DFT results

We ran DFT (LDA) on the (110) surface of diamond cubic Si (Fd-3m) (13.6 Å film, hydrogen-capped) and found that its surface energy relative to the bulk and H2 molecules is -0.009 J/m².
We ran DFT (PBE) on the (110) facet of SnSiGe<sub>2</sub> (I-42d, No. 122) (4.2 Å film, hydrogen-capped) and found that its surface energy relative to the bulk and H2 molecules is 0.312 J/m².
We ran PET-OMAD-S (machine-learned potential) on the (110) facet of zincblende SiGe (F-43m, No. 216) (7.8 Å film, hydrogen-capped) and found that its surface energy relative to the bulk and H2 molecules is 0.227 J/m².
We ran DFT (r2SCAN) on the (11-20) facet of SnSi<sub>2</sub>Ge<sub>3</sub> (P3m1, No. 156) (4.0 Å film, hydrogen-capped) (remark: doubtful: it includes the strain energy of another functional's geometry) and found that its surface energy relative to the bulk and H2 molecules is 0.221 J/m².
When the (100) facet of SnSi<sub>3</sub> (Pmn2<sub>1</sub>, No. 31) (6.0 Å film, hydrogen-capped) is calculated with rVV10 (remark: doubtful: it includes the strain energy of another functional's geometry), the surface energy relative to the bulk and H2 molecules is 0.298 J/m².
We ran r2SCAN+D4 on the (110) facet of 3C-SiC (9.3 Å film, hydrogen-capped) (remark: doubtful: it includes the strain energy of another functional's geometry) and found that its surface energy relative to the bulk and H2 molecules is 0.112 J/m².
When the (100) facet of SnGe (Pmma, No. 51) (6.5 Å film, hydrogen-capped) is calculated with DFT (LDA) (remark: doubtful: it includes the strain energy of another functional's geometry), the surface energy relative to the bulk and H2 molecules is 0.322 J/m².
When the (11-20) surface of Ge5Si (P3m1) (6.1 Å film, hydrogen-capped) is calculated with DFT (LDA) (remark: doubtful: it includes the strain energy of another functional's geometry), the surface energy relative to the bulk and H2 molecules is 0.134 J/m².
We ran DFT (LDA) on the (101) facet of bct C (I4/mmm, No. 139) (8.6 Å film, hydrogen-capped) and found that its surface energy relative to the bulk and H2 molecules is -0.732 J/m².
We ran MACE-MPA-0 (machine-learned potential) on the (110) facet of gray tin (Sn) (9.4 Å film, hydrogen-capped) and found that its surface energy relative to the bulk and H2 molecules is 0.358 J/m².
We ran SevenNet-0 (machine-learned potential) on the (001) surface of diamond-cubic Ge (Fd-3m) (5.8 Å film, hydrogen-capped) and found that its surface energy relative to the bulk and H2 molecules is 0.360 J/m².
We ran SevenNet-0 (machine-learned potential) on the (11-20) surface of Si3Ge2Sn (P3m1) (8.1 Å film, hydrogen-capped) and found that its surface energy relative to the bulk and H2 molecules is 0.056 J/m².